With r2SCAN with hybrid band edges, we obtain for amorphous Be$_{0.6}$P$_{0.4}$O$_{1.6}$ on a SiGe$_3$ substrate (remark: a learned potential made the glass; this method failed its lab check) an electron tunneling barrier of 4.428 eV and a hole tunneling barrier of 4.246 eV.
With r2SCAN+rVV10 with HSE06 band edges, we obtain for I41md NbP(001) on F-43m AlSb(110) (remark: this method failed a lab check: a barrier's change between two metals on one substrate) a Schottky barrier Φ$_n$ of 1.10 eV and a Schottky barrier Φ$_p$ of 0.46 eV.
With r2SCAN+rVV10 with HSE06 band edges, we obtain for Fm-3m Cu(110) on C2/c Nb2O5(100) (remark: this method failed a lab check: a barrier's change between two metals on one substrate) a Schottky barrier Φ$_n$ of 0.21 eV and a Schottky barrier Φ$_p$ of 3.90 eV.
Calculations on NbB2 on ZnO(10-10) with r2SCAN with HSE06 band edges (remark: this method failed its lab check) yield a Schottky barrier Φ$_n$ of 0.02 eV and a Schottky barrier Φ$_p$ of 2.48 eV.
With r2SCAN with hybrid band edges, we obtain for amorphous Mg$_{0.8}$Al$_{0.2}$O$_{1.1}$ on a Si substrate (remark: a learned potential made the glass; this method failed its lab check) an electron tunneling barrier of 1.665 eV and a hole tunneling barrier of 3.286 eV.
With r2SCAN+rVV10 with HSE06 band edges, we obtain for Fd-3m YNi2(110) on Pnma Sb2Se3(100) (remark: this method failed a lab check: a barrier's change between two metals on one substrate) a Schottky barrier Φ$_n$ of 0.41 eV and a Schottky barrier Φ$_p$ of 0.93 eV.
With r2SCAN with HSE06 band edges, we obtain for a VSi$_2$ contact to Si(100), with segregated Sb (remark: this method failed its lab check) a Schottky barrier Φ$_n$ of 0.54 eV and a Schottky barrier Φ$_p$ of 0.58 eV.
Calculations on an YZn contact to 6H-SiC(0001) with r2SCAN with HSE06 band edges (remark: this method failed its lab check) yield a Schottky barrier Φ$_n$ of 0.60 eV and a Schottky barrier Φ$_p$ of 2.31 eV.
Calculations on a Nb$_6$C$_5$ contact to InGaP$_2$(001) with r2SCAN with HSE06 band edges (remark: this method failed its lab check) yield a Schottky barrier Φ$_n$ of 0.59 eV and a Schottky barrier Φ$_p$ of 1.14 eV.
Calculations on Ce(001) on LiCl(110) (rock salt structure) with r2SCAN+rVV10 with HSE06 band edges yield a Schottky barrier Φ$_n$ of 2.27 eV.
Calculations on a Hf$_3$Si$_2$ contact to Si(100), with segregated Zr with r2SCAN with HSE06 band edges (remark: this method failed its lab check) yield a Schottky barrier Φ$_n$ of 0.22 eV and a Schottky barrier Φ$_p$ of 0.90 eV.
Calculations on the VB(001) (Cmcm)/NiFe$_2$O$_4$(100) (Imma) [spinel (110)] interface with r2SCAN+rVV10 with HSE06 band edges (remark: this method failed a lab check: a barrier's change between two metals on one substrate) yield a Schottky barrier Φ$_n$ of 1.35 eV and a Schottky barrier Φ$_p$ of 1.16 eV.
With r2SCAN with HSE06 band edges, we obtain for Ti5Ge3 on 4H-SiC(0001) (remark: this method failed its lab check) a Schottky barrier Φ$_n$ of 0.91 eV and a Schottky barrier Φ$_p$ of 2.23 eV.
Calculations on TaAl3 on 3C-SiC(110) with r2SCAN with HSE06 band edges (remark: this method failed its lab check) yield a Schottky barrier Φ$_n$ of 0.75 eV and a Schottky barrier Φ$_p$ of 1.47 eV.
With r2SCAN with HSE06 band edges, we obtain for a PdSn contact to 3C-SiC(100) (remark: this method failed its lab check) a Schottky barrier Φ$_n$ of 0.60 eV and a Schottky barrier Φ$_p$ of 1.62 eV.
Calculations on amorphous Si$_{0.7}$La$_{0.3}$O$_{1.85}$ on a GaN substrate with r2SCAN with hybrid band edges (remark: a learned potential made the glass; this method failed a lab check: barrier for electrons) yield an electron tunneling barrier of 3.332 eV.
Calculations on an Os contact to CdZnTe$_2$(110) with r2SCAN with HSE06 band edges (remark: this method failed a lab check: a barrier's change between two contacts on one III–V crystal; this method failed a lab check: a barrier's change between two nitrides or other such compounds on Si or Ge) yield a Schottky barrier Φ$_n$ of 0.63 eV and a Schottky barrier Φ$_p$ of 0.85 eV.
Calculations on Pb(111) on MgWO4(010) (wolframite structure) with r2SCAN+rVV10 with HSE06 band edges yield a Schottky barrier Φ$_n$ of 0.83 eV.
Calculations on a Ta$_2$Co contact to Ga$_2$AsSb(110) with r2SCAN with HSE06 band edges (remark: this method failed its lab check) yield a Schottky barrier Φ$_n$ of 0.19 eV and a Schottky barrier Φ$_p$ of 0.22 eV.
With r2SCAN+rVV10 with HSE06 band edges, we obtain for the PtCoO$_2$(01-12) (R-3m)/NbFeSb(110) (F-43m) interface (remark: this method failed a lab check: a barrier's change between two metals on one substrate) a Schottky barrier Φ$_n$ of 0.67 eV and a Schottky barrier Φ$_p$ of 0.59 eV.
Calculations on P63/mmc Ru(0001) on P2/c NiWO4(120) with r2SCAN+rVV10 with HSE06 band edges (remark: this method failed a lab check: a barrier's change between two metals on one substrate) yield a Schottky barrier Φ$_n$ of 0.95 eV and a Schottky barrier Φ$_p$ of 2.94 eV.
With r2SCAN with HSE06 band edges, we obtain for a TiIr contact to diamond(110) (remark: this method failed its lab check) a Schottky barrier Φ$_n$ of 4.51 eV and a Schottky barrier Φ$_p$ of 0.78 eV.
With r2SCAN+rVV10 with HSE06 band edges, we obtain for the FePd(001) (P4/mmm)/ZnTe(100) (F-43m) interface (remark: this method failed a lab check: a barrier's change between two metals on one substrate) a Schottky barrier Φ$_n$ of 1.59 eV and a Schottky barrier Φ$_p$ of 0.44 eV.
With r2SCAN+rVV10 with HSE06 band edges, we obtain for I4/mmm MoSi2(001) on R3m MoS2(0001) (remark: this method failed a lab check: a barrier's change between two metals on one substrate) a Schottky barrier Φ$_n$ of 0.60 eV and a Schottky barrier Φ$_p$ of 0.81 eV.